DFT results

| compound | method | remark | alloy formation energy referenced to the Fm-3m phases of palladium and copper [meV atom⁻¹] |
|---|---|---|---|
| L10 CuPd | LDA | doubtful: the cell and its end members may not have kept one structure | -115.6 |